Task: estimate the PBEsol result for Si: silicon with 3 B and 1 Ga added, and 3 Si removed, structure 30005f.
Answer: energy from the start -0.69 eV